First-principles data

ordered Ge0.4Si0.6 (Imm2, No. 44), -0.5% uniaxial strain parallel to [001] by r2SCAN => direction-averaged hole mass m_h (harmonic mean) 0.173 m_e, strain energy 0.237 meV atom⁻¹, uniaxial stress (tension positive) -0.604 GPa
GeSn2N4 (Pm, No. 6) by PBEsol (remark: doubtful) => direction-averaged hole mass m_h (harmonic mean) 1.868 m_e